Formula; Symmetry; Case; Method; Remark; Result
GeTiO₃; Pm-3m, No. 221; -; SevenNet-0 (machine-learned potential); -; formation energy -1.97 eV per atom
Fe2CoNi; Fm-3m; -; DFT-PBEsol; -; "lattice constant a 5.623 Å; density 8.567 g/cm³; mean distance to the nearest neighbour 2.435 Å; shortest distance from Fe to its first shell of neighbours 2.435 Å; longest distance from Fe to its first shell of neighbours 2.435 Å"
zinc-blende magnesium telluride; -; -; PET-OMAD-S (machine-learned potential); -; bulk modulus 40 GPa
lead zirconate titanate 50/50; P4mm, No. 99; +1.6% (001) biaxial strain; mBJ; -; calculated smallest direct gap 2.641 eV
TaNbW₂ intermetallic; C2/m, No. 12; C2/m ordered phase, 67% dissimilar pairs; SCAN; doubtful: it includes the strain energy of another functional's geometry; formation energy -0.05 eV per atom
epsilon-tantalum(III) nitride; P-62m, No. 189; +3% biaxial strain in (0001), no Poisson relaxation; DFT-r2SCAN; -; density of states within about 0.2 eV of the Fermi level 0.092 states/eV per atom
vanadium rhenium sulfide (VReS₄); -; isolated sheet, in-plane εxx = εyy = +2%; GLLB-SC; -; hole mass (harmonic mean over directions) 1.860 m_e
Be2MgZn2O5; Cm; -1.5% biaxial strain in the (001) plane; DFT-PBEsol; -; "lattice constant a 15.82 Å; lattice constant b 2.939 Å; lattice constant c 4.224 Å; density 4.431 g/cm³; mean distance to the nearest neighbour 1.752 Å; shortest distance from Zn to its first shell of neighbours 1.927 Å"